Computed values

SrLa2Fe6Si6(001) surface [I4/mmm] / DFT (r2SCAN) / γ_surf: 1.0 J m-2